Task: estimate the harmonic transition-state theory on optB88-vdW//rev-vdW-DF2 result for NH₃* → NH₂* + H* on Mo(110) precovered with 12.5 CO/nm² (simulation cell of 1.12 nm² in the surface plane) (remark: the same calculation in rev-vdW-DF2 missed its lab check on clean surfaces' barriers).
Answer: log10 of the reverse rate coefficient in s⁻¹ per surface site at 300 °C, for unit coverages of the reacting species 3.6

Q: What does harmonic transition-state theory on rev-vdW-DF2 give for Si₃H₈* → SiH₃SiH₂* + SiH₃* on tetragonal WSi₂(112) (Si-terminated) with 4.8 CH₃/nm² preadsorbed (simulation cell of 1.24 nm² in the surface plane) (remark: this method missed its lab check on clean surfaces' barriers; the layer rearranges into a higher form than its reference, and a lower one may exist; the barrier may be too high, as the path starts above the reactants' lowest state; DFT didn't follow the whole path)?
A: The log10 of the reverse rate coefficient in s⁻¹ per surface site at 300 °C, for unit coverages of the reacting species is 3.4.